Simulation summary

formula, case, functional, remark, result
dissociation of adsorbed Ti(NH3)Cl4 into adsorbed Ti(NH3)Cl3 and Cl on the N/Ti-terminated TiN(100) surface, -, rev-vdW-DF2, this method puts whole depositions too far uphill, Δ_rE for separately adsorbed species 0.77 eV
dissociation of adsorbed CH3CHCH2 into adsorbed CH2CHCH2 and H on Rh(211), -, r²SCAN+rVV10//rev-vdW-DF2, not checked against measurements; the slab's lower magnetic state isn't used, Δ_rE for separately adsorbed species -0.54 eV
amorphous HfO2 film surface with an areal OH density of 6.7/nm², "reaction O-[C3H9Si]* + HfCp(NMe2)3 → O-Hf(C5H5)(NMe2)2* + [C3H9Si]NMe2 (HfCp(NMe2)3 = (cyclopentadienyl)tris(dimethylamido)hafnium) at a full inhibitor layer of (dimethylamino)trimethylsilane (bound by SiMe3(NMe2) + H* → SiC3H9* + C2H7N; 2.5 per nm²), less one molecule per cell,, slab cell with a surface area of 1.19 nm²", HSE06-D3(BJ)//r²SCAN+rVV10, "not checked against measurements; from a constrained structure, not a true saddle; one patch of a glass that a learned potential made; the true top may be higher", apparent activation energy relative to the separated reactants 0.77 eV; surface reaction barrier starting from the adsorbed state 2.08 eV
"polar orthorhombic (Pca21) HfO2 with Y on 3.12% of the cation sites, Gd on 3.12% of the cation sites and compensating vacancies on 1.56% of the O sites", "stress-free, one quasi-random Hf30YGdO63 cell, lowest unconstrained path found for polarization reversal in 32 formula units", DFT (PBEsol), not checked against measurements, polarization switching barrier 50.8 meV per formula unit